| Formula | System | Method | Remark | Mode frequency (harmonic) [cm^-1] |
|---|---|---|---|---|
| wurtzite zinc(II) oxide | Al substituting for Zn next to a Zn monovacancy, charge -1, C1 symmetry, further mode above the host's phonon bands: the 2nd highest of 2 calculated, largest on an O with 3 Zn as neighbours | DFT-r2SCAN | the defect has a further local mode, which wasn't calculated | 630 |